Simulation summary

Calculations on P63/mmc Mg(0001) on Fm-3m LaN(100) with r2SCAN+rVV10 (remark: this method failed a lab check: work of separation) yield a work of separation of 1.03 J/m².
Calculations on cubic ZnS(110) with a K2MgH4(001) overlayer with r2SCAN+rVV10 yield a work of separation of 0.474 J/m², a shortest distance across of 1.62 Å and an interface dipole of -2.44 eV.
Calculations on SnO2(101) with a Pd(111) overlayer, lattice match 2 with r2SCAN+rVV10 (remark: this method failed a lab check: work of separation) yield a work of separation of 2.06 J/m².
With r2SCAN+rVV10, we obtain for BiGaO3(001) with a ZnO(11-20) overlayer a work of separation of 1.52 J/m², a shortest distance across of 1.92 Å and an interface dipole of -0.391 eV.
Calculations on YTaO4(001) with a NbGa3(001) overlayer, lattice match 3 with r2SCAN+rVV10 (remark: this method failed a lab check: work of separation) yield a work of separation of 1.57 J/m².
Calculations on Al(111) with an In(101) overlayer with r2SCAN+rVV10 yield a work of separation of 1.18 J/m², a shortest distance across of 2.86 Å and a contact potential of -0.132 eV.
Calculations on SnO2(100) with a Se(10-10) overlayer with r2SCAN+rVV10 yield a work of separation of 0.357 J/m², a shortest distance across of 2.70 Å and an interface dipole of -0.905 eV.
With r2SCAN+rVV10, we obtain for Zr2Se(010) with a Pt(111) overlayer a work of separation of 4.45 J/m², a shortest distance across of 2.51 Å and a contact potential of 2.13 eV.
With r2SCAN+rVV10, we obtain for Co2Si(100) with an In(001) overlayer, lattice match 4 a work of separation of 2.98 J/m², a shortest distance across of 2.51 Å and a contact potential of 0.00219 eV.
Calculations on Y2O3(110) with a c-BN(110) overlayer with r2SCAN+rVV10 yield a work of separation of 1.88 J/m², a shortest distance across of 1.47 Å and an interface dipole of 3.14 eV.
Calculations on c-BN(110) with a monoclinic HfZrO4(10-2) [ferroelectric hafnia (210)] overlayer, lattice match 2 with r2SCAN+rVV10 yield a work of separation of 1.25 J/m², a shortest distance across of 1.47 Å and an interface dipole of -1.19 eV.
Calculations on Cu(100) with a NdPt2(100) overlayer with r2SCAN+rVV10 yield a work of separation of 2.99 J/m², a shortest distance across of 2.51 Å and a contact potential of -0.322 eV.
With r2SCAN+rVV10, we obtain for Cu(111) with a MnAl(201) overlayer, lattice match 2 a work of separation of 2.75 J/m², a shortest distance across of 2.33 Å and a contact potential of -0.745 eV.
With r2SCAN+rVV10, we obtain for SiGe(110) with a CaMg2Sb2(0001) overlayer, lattice match 2 a work of separation of 0.967 J/m², a shortest distance across of 2.56 Å and an interface dipole of -1.54 eV.
Calculations on P4/mmm NbIr(110) on I4/mmm Sr2TiO4(001) with r2SCAN+rVV10 (remark: this method failed a lab check: work of separation) yield a work of separation of 2.71 J/m².
Calculations on KNdS2(10-14) with a Zn(0001) overlayer with r2SCAN+rVV10 (remark: this method failed a lab check: work of separation) yield a work of separation of 0.716 J/m².